Ba3(PO4)2 in R-3m, (0001) surface, ending in Ba over 3 O, from the bulk band edges
functional: hybrid DFT (HSE06)
E$_{vac}$ − E$_{VBM}$: 5.25 eV

hexagonal Au1 K5 P2 in P6$_{3}$/mmc, hexagonal, (10$\bar{1}$1) face, K-terminated, with K, K and KP beneath, from the bulk band edges
functional: hybrid DFT (HSE06)
E$_{vac}$ − E$_{CBM}$: 0.74 eV

cubic Bi1 Pt1 Te1 in P2$_{1}$3, cubic, (100) face, BiTe-terminated, with 2 Pt beneath
functional: r2SCAN+rVV10
vacuum work function: 4.44 eV

cubic Ca1 F2 in Fm$\bar{3}$m, cubic, migration of the Zn$_\text{Ca}$–Vac$_\text{Ca}$ pair, fluorite-type, 2- charge state
functional: hybrid DFT (HSE06)
three-dimensional migration energy: 1.67 eV
maximum saddle-point energy of jumps in which the solute moves: 1.06 eV